1. Hf2VSnS8 [P2/m]: r2SCAN+D3(BJ) unit cell dimension a 8.434 Å, lattice parameter b 3.593 Å, c lattice constant 8.577 Å
2. Cu4In3AlSe8 [P1], Pb substituting for In (site 1 of 3), 1 in 6: r2SCAN unit cell dimension a 5.773 Å, lattice parameter b 7.089 Å, c lattice constant 10.82 Å, average of the 4 shortest interatomic distances from the doping site 2.828 Å, relative change in mean atomic volume 1.597 %
3. Ba6Ni5O15 [R32], Ca substituting for Ba (8-fold site), 1 in 6: r2SCAN unit cell dimension a 9.790 Å, c lattice constant 12.68 Å, average of the 8 shortest interatomic distances from the doping site 2.628 Å, relative change in mean atomic volume -3.230 %
4. Ti$_4$Ru$_3$Cu [Pmmm, #47], substitutional Sc on the Ti site (next to 4 Cu and 4 Ru), 1 of 16 replaced: r2SCAN unit cell dimension a 3.076 Å, lattice parameter b 4.336 Å, c lattice constant 8.701 Å, average of the 8 shortest interatomic distances from the doping site 2.724 Å, relative change in mean atomic volume 0.935 %
5. Ti$_2$RhPtGa$_2$ [P$\bar{6}$m2, #187], substitutional Nb on the Ti site, doped with 25% niobium: r2SCAN unit cell dimension a 4.406 Å, c lattice constant 5.353 Å, average of the 14 shortest interatomic distances from the doping site 2.852 Å, relative change in mean atomic volume 0.924 %
6. MgYNi$_2$Ga$_2$ [P$\bar{3}$m1, #164]: r2SCAN unit cell dimension a 4.165 Å, c lattice constant 6.609 Å, crystal density 6.188 g/cm³, mean nearest-neighbour distance 2.569 Å, smallest interatomic separation 2.411 Å
7. scheelite-type BaWO$_4$ [I4$_1$/a, #88], substitutional Se on the O site, doped with 3.12% selenium: HSE06 unit cell dimension a 5.698 Å, c lattice constant 12.97 Å, average distance from the dopant site to its nearest neighbor 2.307 Å, relative change in mean atomic volume 3.341 %
8. ordered Hg$_{0.6}$Zn$_{0.4}$Se [Cm, #8], substitutional Li on the Hg site (site 2 of 3), 1 of 9 replaced: r2SCAN unit cell dimension a 13.92 Å, lattice parameter b 4.148 Å, c lattice constant 10.29 Å, average of the 4 shortest interatomic distances from the doping site 2.513 Å, relative change in mean atomic volume -1.984 %
9. YBiV$_2$O$_8$ [I$\bar{4}$m2, #119]: HSE06 unit cell dimension a 7.220 Å, c lattice constant 6.336 Å
10. Ca$_5$MnP$_4$ [Cm, #8]: r2SCAN (remark: not the ground state) unit cell dimension a 16.54 Å, lattice parameter b 4.092 Å, c lattice constant 7.186 Å, crystal density 2.592 g/cm³, mean nearest-neighbour distance 2.742 Å, lattice parameter β (conventional cell) 91.94 degrees
11. YScO4 [Cm]: r2SCAN unit cell dimension a 6.687 Å, lattice parameter b 3.558 Å, c lattice constant 5.945 Å, lattice parameter β (conventional cell) 96.06 degrees
12. Cd4Zn2Se3Te3 [P3m1], In substituting for Cd (site 4 of 4), 1 in 12: r2SCAN unit cell dimension a 4.396 Å, c lattice constant 21.62 Å, average of the 4 shortest interatomic distances from the doping site 2.758 Å, relative change in mean atomic volume 1.163 %
13. ordered AlP$_{0.8}$Sb$_{0.2}$ [I$\bar{4}$, #82], substitutional S on the P site, 1 of 16 replaced: r2SCAN unit cell dimension a 8.850 Å, c lattice constant 5.611 Å, average of the 4 shortest interatomic distances from the doping site 2.450 Å, relative change in mean atomic volume -0.403 %
14. orthorhombic perovskite YGaO$_3$: HSE06 unit cell dimension a 5.529 Å, lattice parameter b 7.539 Å, c lattice constant 5.249 Å
15. Pt2CuS4 [P2/m], Ag substituting for Cu, 25% Ag: HSE06 unit cell dimension a 6.241 Å, lattice parameter b 6.992 Å, c lattice constant 6.586 Å, average of the 4 shortest interatomic distances from the doping site 2.505 Å, relative change in mean atomic volume 2.227 %
16. Cu$_2$SiS$_3$ [Cmc2$_1$, #36], substitutional Te on the S site (next to 3 Cu and 1 Si), 1 of 18 replaced: HSE06 unit cell dimension a 11.12 Å, lattice parameter b 6.470 Å, c lattice constant 6.096 Å, average of the 4 shortest interatomic distances from the doping site 2.509 Å, relative change in mean atomic volume 2.313 %
17. V$_4$PS$_8$ [F$\bar{4}$3m, #216]: PBEsol unit cell dimension a 9.439 Å
18. Ca3V2O8 [C2/m], Sn substituting for Ca (site 2 of 2), 1 in 12: HSE06 unit cell dimension a 10.13 Å, lattice parameter b 5.543 Å, c lattice constant 6.758 Å, average of the 6 shortest interatomic distances from the doping site 2.552 Å, relative change in mean atomic volume 2.554 %
19. AuGa, (10$\bar{1}$0) slab, thickness: approx. 10 Å: PBEsol unit cell dimension a 3.852 Å, lattice parameter b 5.722 Å, mean nearest-neighbour distance 2.594 Å, thickness d from the bottommost to the topmost atom 8.342 Å
20. MoGa$_3$ [P4$_2$/mnm, #136], substitutional Zn on the Ga site (3-fold site), 1 of 24 replaced: r2SCAN unit cell dimension a 6.475 Å, c lattice constant 7.388 Å, average of the 3 shortest interatomic distances from the doping site 2.714 Å, relative change in mean atomic volume -0.069 %
21. La3BiO6 [R-3], Lu substituting for La, 1 in 12: PBEsol unit cell dimension a 10.11 Å, c lattice constant 11.82 Å, average of the 6 shortest interatomic distances from the doping site 2.282 Å, relative change in mean atomic volume -1.617 %
22. CrPd$_6$Zn [Pmmm, #47], substitutional Au on the Pd site (next to 2 Cr, 8 Pd and 2 Zn), 1 of 24 replaced: PBEsol unit cell dimension a 3.854 Å, lattice parameter b 3.857 Å, c lattice constant 7.669 Å, average of the 12 shortest interatomic distances from the doping site 2.744 Å, relative change in mean atomic volume 0.589 %
23. TaNb5C6 [P-3m1]: r2SCAN unit cell dimension a 3.168 Å, c lattice constant 15.50 Å
24. Au$_2$CuAlTe$_4$ [I$\bar{4}$2m, #121], substitutional Sn on the Cu site, 1 of 4 replaced: r2SCAN unit cell dimension a 6.098 Å, c lattice constant 12.66 Å, average of the 4 shortest interatomic distances from the doping site 2.833 Å, relative change in mean atomic volume 2.957 %